Simulation summary

crystal  space group  system  method  mean outward shift of the defect site's first shell of neighbours [Å]  largest shift of a host atom [Å]
In2Al3As3Sb2  No. 44  V_As^0 (site 1 of 3), cell size N_atoms = 50  DFT (r2SCAN)  -0.406  0.996
lanthanum tin antimonide La3SnSb2  No. 71  V_Sn^0, cell size N_atoms = 30  DFT (r2SCAN)  0.184  0.218